DFT results

bare NiAl(110) surface, ordered monolayer of the phosphonic acid C12H24F3O3P (R-PO(OH)2 → RPO3H* + ½ H2, R = 12,12,12-trifluorododecyl), molecules packed at 2.89 per nm², 1 to a cell
functional: rev-vdW-DF2
number of gauche bonds in the tails: 0 per cell
mean number of bonds to the surface: 2 per molecule
mean bond length from the molecule's O to the surface's Al: 1.89 Å

bare tetragonal SrTiO3(001), SrO-ended, ordered monolayer of the alcohol C4H10O (R-OH → RO* + H*, R = butyl, H* on a surface anion), molecules packed at 3.3 per nm², 1 to a cell
functional: rev-vdW-DF2
number of gauche bonds in the tails: 0 per cell
mean number of bonds to the surface: 2 per molecule
mean bond length from the molecule's O to the surface's Sr: 2.57 Å

hydroxylated α-Al₂O₃(1-102) with terminal and bridging OH densities of 4.1 and 4.1 nm⁻² respectively, ordered monolayer of the silanetriol C8H20O3Si (O-H* + R-Si(OH)3 → O-Si(OH)2R* + H2O, R = octyl), molecules packed at 4.11 per nm², 1 to a cell
functional: rev-vdW-DF2
remark: the silanes aren't cross-linked; protons moved, so the layer isn't quite the equation's product
number of gauche bonds in the tails: 0 per cell
mean number of bonds to the surface: 2 per molecule
bond length from the molecule's Si to the surface's O: 1.63 Å
bond length from the molecule's O to the surface's Al: 1.79 Å

4H-SiC(0001) with one OH on every top-layer Si atom, ordered monolayer of the silanetriol C11H27NO3Si (O-H* + R-Si(OH)3 → O-Si(OH)2R* + H2O, R = 11-aminoundecyl), molecules packed at 4.07 per nm², 1 to a cell
functional: rev-vdW-DF2
remark: on the hexagonally stacked one of this polytype's two terraces; the silanes aren't cross-linked
number of gauche bonds in the tails: 0 per cell
mean number of bonds to the surface: 1 per molecule
bond length from the molecule's Si to the surface's O: 1.66 Å

bare anatase TiO2(101), ordered monolayer of the phosphonic acid C11H23O3P (R-PO(OH)2 → RPO3H* + H*, R = undec-10-enyl, H* on a surface anion), 3.45 molecules per nm², 2 per cell
functional: rev-vdW-DF2
number of gauche bonds in the tails: 0 per cell
mean number of bonds to the surface: 1.5 per molecule
mean bond length from the molecule's O to the surface's Ti: 2.00 Å

bare RuO₂(110) surface, ordered monolayer of the phosphonic acid C12H27O3P (R-PO(OH)2 → RPO3H* + H*, R = dodecyl, H* on a surface anion), molecules packed at 3.4 per nm², 2 to a cell
functional: rev-vdW-DF2
remark: r2SCAN+rVV10's magnetism here may be an artefact; a proton has passed between the heads, so the equation gives their average form; without spin, though the layer may be magnetic
number of gauche bonds in the tails: 0 per cell
mean number of bonds to the surface: 1.5 per molecule
mean bond length from the molecule's O to the surface's Ru: 2.05 Å

clean wurtzite ZnO(10-10), ordered monolayer of the carboxylic acid C12H25NO2 (R-COOH → RCOO* + H*, R = 11-aminoundecyl, H* on a surface anion), molecules packed at 3.98 per nm², 2 to a cell
functional: rev-vdW-DF2
number of gauche bonds in the tails: 0 per cell
mean number of bonds to the surface: 2 per molecule
mean bond length from the molecule's O to the surface's Zn: 2.08 Å

(0001) face of bare ruthenium, ordered monolayer of the amine C10H6F17N (R-NH2 → RNH2*, R = 1H,1H,2H,2H-perfluorodecyl), molecules packed at 2.65 per nm², 1 to a cell
functional: rev-vdW-DF2
number of gauche bonds in the tails: 0 per cell
mean number of bonds to the surface: 1 per molecule
bond length from the molecule's N to the surface's Ru: 2.23 Å

bare hexagonal La2O3(0001), ordered monolayer of the thiol C8H18S (R-SH → RS* + H*, R = octyl, H* on a surface anion), 4.99 molecules per nm², 2 per cell
functional: rev-vdW-DF2
remark: includes a rearrangement of the surface
number of gauche bonds in the tails: 0 per cell
mean number of bonds to the surface: 3 per molecule
mean bond length from the molecule's S to the surface's La: 3.08 Å